DFT results

At the r²SCAN level, a (11-20)-oriented film of BaGeAs (approx. thickness 9 Å, P instead of the outermost As) shows a theoretical band gap of 0.00 eV.
At the PBE0 level, Al2Ga2PAs2Sb (P1) shows a theoretical band gap of 2.20 eV.
According to SG4, the (101) face of Sn2CuLi2 (#141) (thickness t = 8.6 Å) has a theoretical band gap of 0.00 eV.
According to HISS, a (11-20) film of V3PO7 (about 8 Å thick (on the ordered crystal's own axes), with Ti for the outermost V) has a theoretical band gap of 3.01 eV.